Computed values

[PBEsol] S substituted at Sc sites of the Al₃Sc(111)/wurtzite AlN(0001̄) coincidence interface, N-terminated on the AlN side, 1 solute per 1.16 nm², 4:13 surface unit cell match, twist angle 13.9°, AlN strain 3.2% and 3.2% (remark: not checked against measurements; an idealized interface, with no sites tried inside the AlN; the solute relaxes over 1 Å off that site): segregation energy at the most stable site, relative to a substitutional site in bulk Al₃Sc (negative = favorable segregation) = -2.15 eV
[r²SCAN] Sc-site Ti at the commensurate Al₃Sc(111)/TiN(111) heterointerface, N-terminated on the TiN side, substituting at the Sc site of greatest compression, areal density one solute per 0.87 nm², 1:4 cell matching, rotation angle 0°, TiN in-plane strains of -3.4% and -3.4% (remark: not checked against measurements; an idealized interface, with no sites tried inside the TiN): ΔE_seg from a substitutional site in bulk Al₃Sc (negative = attractive) = -0.02 eV